Calculated properties

bare (111) surface of cubic bixbyite In2O3, etch step *OH + *OH → *O + H2O(g) (H2O forming from OH and a neighbouring OH; once the site has reacted with 2 HCl), simulation box with 1.78 nm² in-plane area | transition-state theory on RPBE//r2SCAN+rVV10 (remark: not checked against measurements; the initial surface may have a lower form; the products lie above the transition state) | barrier-crossing rate constant at 25 °C, expressed as log10(k/s⁻¹): -8.8 | barrier-crossing rate constant at 250 °C, expressed as log10(k/s⁻¹): 0.6 | barrier-crossing rate constant at 600 °C, expressed as log10(k/s⁻¹): 5.5
reaction SiH3CH3* → SiH2CH3* + H* on Si-terminated CoSi2(111) precovered with 1.8 PF3 per nm², slab area 1.12 × 10⁻¹⁴ cm² per cell | rev-vdW-DF2 (remark: not checked against measurements) | Δ_rE for separately adsorbed species: -0.79 eV
baddeleyite-type hafnium oxide, nearest-neighbor Sn_Hf–Lu_Hf pair, charge -1, atom: O with 1 Sn at 2.00 Å, 1 Hf at 2.08 Å and 1 Lu at 2.16 Å, 2.0 Å from the defect | PBEsol ΔSCF on r2SCAN geometries (remark: such values missed their lab check) | O 1s core-level shift relative to the same site in the perfect crystal: -0.39 eV | O 1s XPS chemical shift vs. the mean of all oxygen sites in the defect-free crystal: -0.63 eV
cubic rocksalt (B1) GaN with magnesium and tungsten substituting 6.25% and 2.08% of the cations, respectively, zero pressure, one Ga44Mg3WN48 SQS | DFT-LDA (remark: not checked against measurements) | a-axis lattice parameter: 4.195 Å
In-Ga-Zn oxide (amorphous, 1:2:1 metal atomic ratio), O atom (bonded to 1 In, 1 Ga and 1 Zn; 3.75 Å from the defect) at interstitial H (charge -1; as a hydroxyl; nearest metals Zn at 2.2 Å, Ga at 2.2 Å, In at 2.7 Å, Zn at 2.8 Å and Ga at 3.1 Å) | LAK on r2SCAN geometries (remark: such values missed their lab check; a learned potential made the glass; metals trap two of the electrons, and in HSE06 such forms are almost never as stable as charge +1) | ¹⁷O C_Q: 3.81 MHz
amorphous In-Zn oxide (In:Zn = 5:1), O atom (bonded to 4 In; 2.90 Å from the defect) at interstitial H (charge +1; as a hydroxyl; nearest metals Zn at 2.3 Å, In at 2.4 Å, In at 2.4 Å, In at 2.6 Å and In at 3.7 Å) | LAK on r2SCAN geometries (remark: such values missed their lab check; a learned potential made the glass) | ¹⁷O C_Q: -1.20 MHz
bimolecular gas-phase insertion step SiF2 + NbF5 → Nb(SiF3)F4 | ωB97M-V//ωB97X-D3(BJ) (remark: this method missed its lab check on transition metals' reaction enthalpies) | free enthalpy of reaction Δ_rG at 200 °C and 1 bar: -23.5 kJ mol⁻¹ | free enthalpy of reaction Δ_rG at 300 °C and 1 bar: -7.0 kJ mol⁻¹ | free enthalpy of reaction Δ_rG at 400 °C and 1 bar: 9.4 kJ mol⁻¹
α-cristobalite SiO2(101) surface with 4.9 single silanol groups per nm², band of the bend of CH bonded to two C and Zr (mixed with the C-C stretch of CH bonded to two C and Zr; the highest in wavenumber of 6 such; 2 modes per cell) at the reacting site after the step O-SiMe3* + ZrCp(NMe2)3 → O-Zr(C5H5)(NMe2)2* + SiMe3(NMe2) (earlier: SiMe3(NMe2) binds at O-H and loses NMe2 as HNMe2), computational cell 1.6 nm² in area | r2SCAN+rVV10 (remark: not checked against measurements; the product may have lower forms) | IR intensity per cell from the dynamic dipole normal to the surface: 2.8 km/mol